1. hydroxylated wurtzite ZnO(0001), with 5.6 bridging OH per nm², reaction O-H* + SiH(NMe2)3 → O-SiH(NMe2)2* + HNMe2 (first ligand exchange), 1.08 nm² cell: rev-vdW-DF2//r²SCAN+rVV10 (remark: r2SCAN+rVV10 missed its lab check on barriers; a higher saddle may lie on the way; the polar slab has an unscreened field) E_a from the adsorbed state 0.51 eV, transition-state energy relative to the separated reactants -0.44 eV, E_b,rev referenced to the adsorbed products 0.20 eV, ΔE‡_overall, largest rise from any state to a subsequent one, desorption step included 0.88 eV
2. a-HfO2 (6.7 OH/nm²), reaction C6H13S* + H2O → HexSH + OH* at a full inhibitor layer of hexanethiol (bound by HexSH + OH* → C6H13S* + H2O; 4.2 per nm²), 1.19 nm² cell: optB88-vdW//r²SCAN+rVV10 (remark: r2SCAN+rVV10 missed its lab check on layers' densities and losses; one patch of a glass that a learned potential made) activation barrier relative to the adsorbed state 0.98 eV, transition-state energy relative to the separated reactants 0.31 eV, reaction energy to the adsorbed products, relative to the separated reactants 0.26 eV, overall energy change of reaction from isolated reactants to isolated products 0.67 eV, energy of desorption of the volatile product 0.41 eV